Simulation summary

H-covered Si(001)-2×1, reaction SiCl2(g) + H* → SiHCl2* (insertion in a surface bond) at a surface Si atom, 2.36 nm² cell
functional: RPBE//r2SCAN+rVV10
remark: not checked against measurements
adsorption energy before reaction (negative if bound): 0.28 eV
reaction energy (from the separated reactants to the product): -1.07 eV

a polycrystalline C54 TiSi2 interconnect line with a 0.5 nm nonconducting liner, trench twice as deep as wide, 295 K, diffuse walls, grains as long as the conductor is wide
functional: PBEsol + a Boltzmann-Landauer line model
remark: not checked against measurements; some of the line model's inputs missed their lab checks
resistance per length (8 nm wide trench): 4860 Ω/μm
resistance per length (10 nm wide trench): 2470 Ω/μm
resistance per length (15 nm wide trench): 767 Ω/μm
resistance per length (20 nm wide trench): 348 Ω/μm
resistance per length (50 nm wide trench): 33.9 Ω/μm

one Fe atom on free-standing monolayer h-BN with a divacancy, where it lands, in a periodic sheet of 70 atoms
functional: HSE06+rVV10 on r2SCAN+rVV10 geometries
highest filled level relative to the vacuum (on the atom's side): -5.96 eV
lowest empty level relative to the vacuum (on the atom's side): -2.96 eV

β-trisilicon tetranitride, C on the Si site complexed with O on the N site, charge -2, C1 symmetry, local vibrational mode: the highest of 2 found about its light atoms, an asymmetric Si-O-Si stretch
functional: RPBE at r2SCAN's lattice
remark: may lie within the host's longitudinal optical band
harmonic wavenumber: 1143 cm-1

H-covered 3C-SiC(001)-2×1, reaction CH3(g) + H* → CH4(g) (abstraction by a radical) at a surface Si atom, 1.52 nm² cell
functional: r2SCAN+rVV10
zero-point correction to the activation barrier (from the adsorbed state): -0.03 eV
zero-point correction to the transition-state energy (relative to the separated reactants): 0.02 eV
zero-point correction to the adsorption energy before reaction: 0.05 eV
zero-point correction to the reaction energy (from the separated reactants to the separated products): 0.17 eV

baddeleyite-type hafnium(IV) oxide, Cr on the Hf site, in its lowest form at each charge
functional: r2SCAN meta-GGA
remark: not checked against measurements
relaxation volume (charge -1, Fermi level at the valence band top): -1.4 Å³
relaxation volume (charge -1, Fermi level at the conduction band bottom): -2.3 Å³

C5H4Et adsorbed on Ir(211), 1.82 nm² cell
functional: optB88-vdW//rev-vdW-DF2
remark: not checked against measurements; a forced packing, past saturation
mean formation energy per adsorbate (3.8 per nm², against CH4(g) and H2(g)): 5.62 eV
mean formation energy per adsorbate (4.4 per nm², against CH4(g) and H2(g)): 5.93 eV

single P_Mo defect on a site 0.7 Å under the stepped (321) surface of Mo
functional: BEEF-vdW on rescaled rev-vdW-DF2 geometries
remark: the same calculation in rev-vdW-DF2 missed its lab check on pure metals
substitution energy (P taken from gaseous PH3 minus 3/2 H2, Mo returned to solid Mo): -1.77 eV
segregation energy (from the like site 4.0 Å deep, negative if this site is favored): -1.83 eV